First-principles data

We ran PBE on the neutral Sr vacancy in cubic SrTiO3 [Pm-3m, #221] (cell size N_atoms = 40) and found that its mean outward shift of the defect site's first shell of neighbours is 0.076 Å and its largest shift of a host atom is 0.076 Å.
When the neutral Ca vacancy in CaMgO4 (calcium magnesium oxide) [P2_1/c, #14] (cell size N_atoms = 24) is calculated with PBEsol, the mean outward shift of the defect site's first shell of neighbours is 0.307 Å and the largest shift of a host atom is 0.426 Å.
When a neutral Ta antisite on the Ga site in langasite-type Sr3Ga3Si2TaO14 (cell size N_atoms = 46) is calculated with PBEsol, the mean outward shift of the defect site's first shell of neighbours is 0.061 Å and the largest shift of a host atom is 0.402 Å.
We ran rev-vdW-DF2 on a neutral Mo vacancy (next to 6 Se) in MoSeTe [P-6m2] (24-atom cell) and found that its mean outward shift of the defect site's first shell of neighbours is 0.018 Å and its largest shift of a host atom is 0.044 Å.
When a neutral Al-on-Ni antisite in CoNiAl2 [Pmma] (32-atom cell) is calculated with PBEsol (remark: doubtful: the result may have an error that comes from the set-up or the analysis), the mean outward shift of the defect site's first shell of neighbours is 0.029 Å.
When the neutral Mo vacancy (site 4 of 4) in Mo4 S1 Se7 [P3m1, #156] (cell size N_atoms = 36) is calculated with r²SCAN+D3(BJ), the mean outward shift of the defect site's first shell of neighbours is 0.000 Å and the largest shift of a host atom is 0.022 Å.
When the neutral Al vacancy in SrAl2Si2 (strontium aluminum silicide) [P-3m1, #164] (cell size N_atoms = 30) is calculated with PBE, the mean outward shift of the defect site's first shell of neighbours is -0.063 Å and the largest shift of a host atom is 0.084 Å.
We ran r2SCAN on the neutral Ni vacancy in wolframite-type NiWO4 (cell size N_atoms = 24) (remark: not the ground state) and found that its mean outward shift of the defect site's first shell of neighbours is 0.117 Å and its largest shift of a host atom is 0.138 Å.
We ran PBEsol on the neutral S vacancy in Cd2 S1 Se1 [P-4m2, #115] (cell size N_atoms = 32) and found that its mean outward shift of the defect site's first shell of neighbours is -0.270 Å and its largest shift of a host atom is 0.625 Å.
When the neutral Zr vacancy in HfZr3C4 (hafnium zirconium carbide) [Pm-3m, #221] (cell size N_atoms = 32) is calculated with r2SCAN, the mean outward shift of the defect site's first shell of neighbours is 0.106 Å and the largest shift of a host atom is 0.113 Å.
When the neutral B vacancy in calcite-type InBO3 (cell size N_atoms = 40) is calculated with r2SCAN, the mean outward shift of the defect site's first shell of neighbours is -0.045 Å and the largest shift of a host atom is 0.049 Å.
We ran PBEsol on a neutral P antisite on the In site in luzonite-type Ga3InP4 [P-43m, #215] (cell size N_atoms = 32) and found that its mean outward shift of the defect site's first shell of neighbours is -0.085 Å and its largest shift of a host atom is 0.085 Å.
When a neutral Bi antisite on the Sb site (site 3 of 3) in Bi1 Sb3 Se6 [Cm, #8] (cell size N_atoms = 30) is calculated with r²SCAN+D3(BJ), the mean outward shift of the defect site's first shell of neighbours is 0.054 Å and the largest shift of a host atom is 0.094 Å.
When a neutral As vacancy in Ga2AlN2As [P3m1] (24-atom cell) is calculated with PBEsol, the mean outward shift of the defect site's first shell of neighbours is -0.337 Å and the largest shift of a host atom is 0.403 Å.
When a neutral C antisite on the Sn site in C3 Ge3 Si4 Sn2 [Pmm2, #25] (cell size N_atoms = 24) is calculated with PBEsol, the mean outward shift of the defect site's first shell of neighbours is -0.552 Å and the largest shift of a host atom is 0.561 Å.
We ran r2SCAN on the neutral O vacancy in magnesite (MgCO3) [R-3c, #167] (cell size N_atoms = 40) and found that its mean outward shift of the defect site's first shell of neighbours is -0.168 Å and its largest shift of a host atom is 0.168 Å.
When the neutral Y vacancy in Ca1 P1 S1 Y1 [Pmmm, #47] (-1.6% biaxial strain in the (100) plane of the ordered structure, 32-atom supercell) is calculated with PBEsol, the mean outward shift of the defect site's first shell of neighbours is 0.075 Å and the largest shift of a host atom is 0.097 Å.
When the neutral Al vacancy in monoclinic GaAlO3 (cell size N_atoms = 30) is calculated with LDA, the mean outward shift of the defect site's first shell of neighbours is 0.190 Å and the largest shift of a host atom is 0.346 Å.
When the neutral C vacancy (next to 2 C and 2 Si) in C3 Si1 [P-4m2, #115] (32-atom simulation cell, +1% equibiaxial strain parallel to (001)) is calculated with PBEsol, the mean outward shift of the defect site's first shell of neighbours is 0.078 Å and the largest shift of a host atom is 0.340 Å.
We ran r2SCAN on a neutral W vacancy (6-fold site) in HfNbW2C3 [R3m] (28-atom cell) and found that its mean outward shift of the defect site's first shell of neighbours is 0.044 Å and its largest shift of a host atom is 0.120 Å.
When a neutral Te-on-In antisite in InBTeF4 [F-43m] (28-atom cell) is calculated with PBE, the mean outward shift of the defect site's first shell of neighbours is -0.015 Å and the largest shift of a host atom is 0.076 Å.
When the neutral N vacancy (site 2 of 2) in Hf4AlN3 (hafnium aluminum nitride) [P6_3/mmc, #194] (cell size N_atoms = 48) is calculated with PBE, the mean outward shift of the defect site's first shell of neighbours is 0.030 Å and the largest shift of a host atom is 0.049 Å.
When the neutral N vacancy (next to 3 Sc and 3 Y) in YScAlN3 (yttrium scandium aluminum nitride) [P3m1, #156] (cell size N_atoms = 24) is calculated with PBE, the mean outward shift of the defect site's first shell of neighbours is 0.049 Å and the largest shift of a host atom is 0.066 Å.
We ran PBE on the neutral B vacancy in Fe2Co21B6 (iron cobalt boride) [Fm-3m, #225] (cell size N_atoms = 29) and found that its mean outward shift of the defect site's first shell of neighbours is -0.045 Å and its largest shift of a host atom is 0.060 Å.